Computed values

formula, symmetry, case, method, result
LiAl2, Fm-3m, -, LDA+SOC, density of states within about 0.2 eV of the Fermi level 0.377 states/eV per atom; mean Fermi velocity 10.87 10⁵ m/s
B27 iron monoboride, -, spin-restricted, r²SCAN, density of states within about 0.2 eV of the Fermi level 0.910 states/eV per atom